Computed values

When the reaction OH* + triazole → C2H2N3* + H2O (triazole = 1,2,4-triazole) on methyl-terminated amorphous SiO2 with residual OH (2.8 Si-CH3 and 1.4 OH per nm²), a model of SiOCH (1.45 nm² supercell, gas pressure 10 Pa) is calculated with transition-state theory on HSE06-D3(BJ)//r2SCAN+rVV10 (remark: r2SCAN+rVV10 missed its lab check on sticking probabilities; one patch of a glass that a learned potential made; the slab may have a lower form), the log10 of the net turnover frequency in s⁻¹ at 150 °C, neglecting competing reactions is -7.7, the log10 of the net turnover frequency in s⁻¹ at 250 °C, neglecting competing reactions is -6.4, the log10 of the net turnover frequency in s⁻¹ at 350 °C, neglecting competing reactions is -5.5 and the log10 of the net turnover frequency in s⁻¹ at 450 °C, neglecting competing reactions is -4.9.
When the reaction [C4H11O3Si]* + Mo(CO)6 → [C4H11O3Si]Mo(CO)5* + CO at a full inhibitor layer of butyltrihydroxysilane (bound by Si(nBu)(OH)3 + NH2* → SiC4H11O3* + NH3; 3.4 per nm²) on amorphous Si3N4 with 4.3×10¹⁴ cm⁻² NH2 and 4.3×10¹⁴ cm⁻² NH (1.16 nm² supercell, gas pressure 10 Pa) is calculated with transition-state theory on ωB97M-V//r2SCAN+rVV10 (remark: not checked against measurements; from a constrained structure, not a true saddle; its edge-sharing tetrahedra may be unusually reactive; one patch of a glass that a learned potential made; the separated products may be too high; the slab has a lower form; with estimated vibrations), the log10 of the net turnover frequency in s⁻¹ at 150 °C, neglecting competing reactions is -13.4, the log10 of the net turnover frequency in s⁻¹ at 250 °C, neglecting competing reactions is -10.9 and the log10 of the net turnover frequency in s⁻¹ at 350 °C, neglecting competing reactions is -9.2.
When the reaction [C2H3O2]* + HfCp2Me2 → Me* + [C2H3O2]Hf(C5H5)2Me* (HfCp2Me2 = bis(cyclopentadienyl)dimethylhafnium) at a full inhibitor layer of acetic acid (bound by AcOH + OH* → C2H3O2* + H2O; 6.7 per nm²), less one molecule per cell, on a-HfO2 with an OH site density of 6.7 sites/nm² (1.19 nm² supercell, gas pressure 10 Pa) is calculated with transition-state theory on HSE06-D3(BJ)//r2SCAN+rVV10 (remark: not checked against measurements; an unconfirmed saddle; one patch of a glass that a learned potential made; the product can fall back, so it assumes a further step that takes 1 s; with estimated vibrations), the log10 of the net turnover frequency in s⁻¹ at 150 °C, neglecting competing reactions is -22.6, the log10 of the net turnover frequency in s⁻¹ at 250 °C, neglecting competing reactions is -21.2 and the log10 of the net turnover frequency in s⁻¹ at 350 °C, neglecting competing reactions is -20.3.
When the reaction O-H* + MoO2Cl2 → O-MoO2Cl* + HCl at a full inhibitor layer of 2,2,6,6-tetramethyl-3,5-heptanedione (enol) (bound by Hthd + OH* → C11H19O2* + H2O; 1.8 per nm²), less one molecule per cell, on a-Al2O3 with an OH site density of 7.2 sites/nm² (1.11 nm² supercell, gas pressure 10 Pa) is calculated with transition-state theory on HSE06-D3(BJ)//r2SCAN+rVV10 (remark: not checked against measurements; one patch of a glass that a learned potential made; the slab has a lower form; with estimated vibrations), the log10 of the net turnover frequency in s⁻¹ at 250 °C, neglecting competing reactions is 4.2, the log10 of the net turnover frequency in s⁻¹ at 400 °C, neglecting competing reactions is 4.2 and the log10 of the net turnover frequency in s⁻¹ at 550 °C, neglecting competing reactions is 4.1.
We ran transition-state theory on optB88-vdW//r2SCAN+rVV10 on the reaction HfI4 → HfI3* + I* at a full inhibitor layer of butanal (bound by butanal → C4H7O* + ½ H2; 3.8 per nm²), less one molecule per cell, on clean (0001) surface of ruthenium (1.57 nm² supercell, gas pressure 10 Pa) (remark: not checked against measurements; from a constrained structure, not a true saddle; the inhibitors move aside, over an unknown barrier; with estimated vibrations) and found that its log10 of the net turnover frequency in s⁻¹ at 150 °C, neglecting competing reactions is 4.0, its log10 of the net turnover frequency in s⁻¹ at 250 °C, neglecting competing reactions is 3.9 and its log10 of the net turnover frequency in s⁻¹ at 350 °C, neglecting competing reactions is 3.9.
We ran transition-state theory on optB88-vdW//r2SCAN+rVV10 on the reaction HfCp(NMe2)3 → Hf(C5H5)(NMe2)2* + NMe2* (HfCp(NMe2)3 = (cyclopentadienyl)tris(dimethylamido)hafnium) at a full inhibitor layer of 1,3-dimethylimidazol-2-ylidene (bound by IMe → C5H7N2* + ½ H2; 3.4 per nm²) on clean (110) surface of tungsten (1.48 nm² supercell, gas pressure 10 Pa) (remark: not checked against measurements; from a constrained structure, not a true saddle; the final products' energy is unknown; the inhibitors move aside, over an unknown barrier; with estimated vibrations) and found that its log10 of the net turnover frequency in s⁻¹ at 150 °C, neglecting competing reactions is -63.7, its log10 of the net turnover frequency in s⁻¹ at 250 °C, neglecting competing reactions is -52.9 and its log10 of the net turnover frequency in s⁻¹ at 350 °C, neglecting competing reactions is -45.5.